- cubic Rh2CuO4, +1% equibiaxial strain in (001), other strain components zero: PBEsol (remark: doubtful) density of states within about 0.4 eV of the Fermi level 0.654 states/eV per atom, spin polarisation near the Fermi level -26.57 %, energy relative to the unstrained cell 2.056 meV/atom
- Ti3TaNb2C6 [P2/m]: LAK density of states within about 0.4 eV of the Fermi level 0.272 states/eV per atom
- Hf5Si3 (hafnium silicide) [P63/mcm, hexagonal]: PBEsol (remark: doubtful: the average over energy may be far from the value at the Fermi level itself, and can even change the other way) density of states within about 0.4 eV of the Fermi level 0.481 states/eV per atom
- Nb2Mo2S7Se [P3m1, trigonal]: optB88-vdW (remark: doubtful) density of states within about 0.4 eV of the Fermi level 0.369 states/eV per atom
- Pb2Si4C3Ge3 [P3m1, trigonal]: r2SCAN+rVV10 density of states within about 0.4 eV of the Fermi level 0.184 states/eV per atom
- TaNb2GeO8 [Pmm2, orthorhombic], P = 2 GPa: PBEsol density of states within about 0.4 eV of the Fermi level 0.362 states/eV per atom
- Ni7CoGe4Si4 [Pm, monoclinic], biaxial ε∥ = -2%, (010) plane: PBEsol density of states within about 0.4 eV of the Fermi level 0.299 states/eV per atom, energy relative to the unstrained cell 5.050 meV/atom, mean in-plane stress, positive in tension -3.252 GPa
- Co3Ni2Si10 (cobalt nickel silicide) [Immm, orthorhombic], biaxial ε∥ = -3%, (100) plane: PBEsol (remark: doubtful: the k-mesh, or the interpolation on it, may be too coarse) density of states within about 0.4 eV of the Fermi level 0.215 states/eV per atom